First-principles data

1. AlGa₇As₈ in F4̄3m, #216, Sc incorporated on the Ga sublattice (Sc_Ga), ordered alloy, 24g site, 4 As neighbours at a mean 2.46 Å: DFT (r2SCAN) nearest-neighbour distance dNN of Sc (neighbour: As), charge 0 2.59 Å, off-centre displacement of the Sc atom at charge 0 0.08 Å